PBEsol predicts that Ni2In3 [P-3m1, no. 164] (-0.8% uniaxial deformation along [11-20]) has a calculated band gap Eg of 0.00 eV.
HSE06 predicts that SiGe3C4 [P-43m, no. 215] has a calculated band gap Eg of 2.53 eV.